Ag₅Au (P6̄2m) by r2SCAN meta-GGA → mean density of states in a window of roughly ±0.2 eV centred on EF 0.275 states/eV per atom, direction-averaged Drude plasma frequency 8.124 eV, Drude plasma frequency for light polarized in the basal plane 8.117 eV, Drude plasma energy ħω_p along the c axis 8.138 eV, direction-averaged ρλ 9.948 10⁻¹⁶ Ω m², in-plane ρλ product 9.908 10⁻¹⁶ Ω m²
Ti3Ir2CoAl3 (P-62m) by HSE06 hybrid DFT → lowest ω_opt(Γ) (< 0 if imaginary) 101.8 cm-1
AgAsBe (P6₃/mmc) by PET-MAD-S 1.6 (machine-learned potential) → E_form 0.09 eV/atom
Rb2CaThO4 (P2/m) by DFT (PBEsol) → theoretical VBM–CBM gap 3.10 eV